First-principles data

BaSnF4 (P4/nmm); r²SCAN+rVV10; energy gain upon hole self-trapping: 1.19 eV; STH level depth: 2.72 eV; energy barrier for small-polaron hopping of holes: 0.20 eV
cubic Ca<sub>3</sub>O<sub>4</sub>Sr (Pm-3m, no. 221); DD-r²SCANH with spin-orbit coupling; energy by which the lowest direct gap exceeds the band gap with the DD-r2SCANH functional: 0.00 eV
PrNi₂Sb₂ (P4/nmm, no. 129), (112) facet, no spin; r2SCAN meta-GGA; E<sub>vac</sub> − E<sub>F</sub>: 4.1 eV
monoclinic K<sub>3</sub>Po<sub>3</sub>Sn (P2<sub>1</sub>/c, no. 14), interstitial H (H<sub>i</sub>); the study of a defect (r²SCAN+rVV10, against HSE06's band edges); mid-gap defect formation energy in the most favourable chemical-potential limit: 1.61 eV; defect formation energy of interstitial hydrogen in the +1 charge state for E<sub>F</sub> at the top of the valence band: 0.87 eV
orthorhombic BiGaS<sub>5</sub>Sr<sub>2</sub> (Pnma, no. 62); r²SCAN+rVV10; ΔH<sub>f</sub>: -1.5 eV atom⁻¹
orthorhombic Cl<sub>2</sub>Cs<sub>4</sub>PdTe<sub>2</sub> (Cmmm, no. 65), (110) slab; r²SCAN+rVV10; valence band maximum below the vacuum level: 3.7 eV
orthorhombic AlCaNdO<sub>4</sub> (Cmcm, no. 63); r2SCAN meta-GGA; ΔH<sub>f</sub>: -3.5 eV atom⁻¹
trigonal N<sub>18</sub>W (P-3, no. 147); r²SCAN+rVV10; mass density: 2.68 g/cc; ΔE vs. competing phases: 672 meV atom⁻¹; E<sub>coh</sub>: 4.44 eV atom⁻¹
rhombohedral FNTh (R-3m, no. 166); r²SCAN+rVV10; mass density: 9.47 g/cc; ΔE vs. competing phases: 28 meV atom⁻¹; E<sub>coh</sub>: 7.16 eV atom⁻¹
Hf2SnN MAX phase (P63/mmc); DFT (PBEsol); incompressibility: 163 GPa
CdIn2Se2S2 (F-43m); r2SCAN meta-GGA; shallow-donor binding energy in the hydrogenic effective-mass approximation: 8.1 meV; donor Bohr radius: 64.1 Å; static dielectric constant for point-charge screening: 13.8
orthorhombic B<sub>7</sub>Mg (Imma, no. 74); r²SCAN+rVV10; mass density: 2.64 g/cc; ΔE vs. competing phases: -32 meV atom⁻¹; E<sub>coh</sub>: 5.90 eV atom⁻¹; vs measured: density 2.59 g/cm³ (MgAlB14 type, powder)